Calculated properties

crystal  case  functional  remark  result
α-cristobalite SiO2(101) with 4.9 single silanols per nm²  C atom (in C4H12N2Sn; bonded to 3 H and N; C-N 1.46 Å; one of 3 alike) of the adsorbed product of the step O-Sn(NMe2)3* + H → O-Sn(NMe2)2* + HNMe2 (earlier: Sn(NMe2)4 binds at O-H and loses NMe2 as HNMe2), coverage 0.61 per nm²  r²SCAN ΔSCF on r²SCAN+rVV10 geometries  its lab check passed, but had no case like this; the product may have lower forms  C 1s XPS peak position on a binding-energy scale zeroed at the adsorbate-free surface's vacuum level and calibrated with one measured line 291.37 eV
adsorbate-free Ru(0001)  C atom (bonded to 2 H, C and Al) of intact adsorbed AlEt3, adsorbate coverage of 0.99 per nm²  RPBE ΔSCF on r²SCAN+rVV10 geometries  its lab check passed, but had no case like this; partly dissociated, with a bond stretched by over 18%  C 1s binding energy (referenced to the Fermi level, calibrated to one measured line) 283.52 eV
amorphous Al2O3 with 7.2 F atoms/nm²  C atom (bonded to 3 H and In, and to Al of the surface) of intact adsorbed InMe3, adsorbate coverage of 0.90 per nm²  r²SCAN ΔSCF on r²SCAN+rVV10 geometries  its lab check passed, but had no case like this; one small patch, and a learned potential made the glass; the surface is metastable, as it has a lower form; at best metastable, as a reacted form is lower; a bond of the surface opens  C 1s XPS peak position on a binding-energy scale zeroed at the adsorbate-free surface's vacuum level and calibrated with one measured line 290.42 eV
hydroxylated monoclinic HfO2(-111), with 2.3 terminal OH and 2.3 bridging OH per nm²  C atom (in C6H15O3Si; bonded to 3 H and C; one of 3 alike) of the adsorbed product of the step O-H* + Si(OEt)4 → O-Si(OEt)3* + EtOH, coverage 0.76 per nm²  PBEsol ΔSCF on r²SCAN+rVV10 geometries  its lab check passed, but had no case like this; the product may have lower forms  C 1s XPS peak position on a binding-energy scale zeroed at the adsorbate-free surface's vacuum level and calibrated with one measured line 289.68 eV